First-principles data

ordered In0.5Al0.5Sb in I-42d, No. 122; r2SCAN+rVV10; bulk modulus: 52 GPa
ThB2O5 in C2/c; r2SCAN; bulk modulus: 76 GPa
Zr4N5 in I4/m, No. 87; r2SCAN; bulk modulus: 211 GPa
Ta3Th2Si4 in P21/c, No. 14; r2SCAN; bulk modulus: 157 GPa
ordered MgSe0.2S0.8 in I4/mmm, No. 139; r2SCAN+rVV10; bulk modulus: 78 GPa
PbPdF6 in R-3; r2SCAN; bulk modulus: 19 GPa
ScGd3O6 in Cmc21, No. 36; r2SCAN; bulk modulus: 141 GPa
LaGeSbO6 in P312, No. 149; r2SCAN; bulk modulus: 154 GPa
Ni2ZrYP2 in P-3m1, No. 164; r2SCAN; bulk modulus: 157 GPa
In4AuIr in P4/mmm, No. 123; r2SCAN; bulk modulus: 97 GPa
NiK2O2 in I4/mmm, No. 139; r2SCAN+U; bulk modulus: 34 GPa
MgZn4Se5 in P3m1; r2SCAN; bulk modulus: 61 GPa
Sb3Se4 in C2/m, No. 12; r2SCAN+rVV10; bulk modulus: 32 GPa
Be2CuCa2P3 in P63/mmc, No. 194; r2SCAN+rVV10; bulk modulus: 85 GPa
PrSbTe in P4/nmm, No. 129; PBEsol; bulk modulus: 64 GPa
CuNb2Si2 in P4/mbm, No. 127; r2SCAN; bulk modulus: 185 GPa